| formula | case | method | polycrystalline shear wave velocity [km/s] | Debye temperature from elastic wave velocities [K] | experiment |
|---|---|---|---|---|---|
| wurtzite AlN | +1% biaxial strain parallel to (0001) | PBEsol | 6.064 | 911.0 | unstrained AlN (P63mc): Debye temperature = 1150 K (298 K); unstrained AlN (wurtzite, P63mc): transverse speed of sound = 6333 m/s |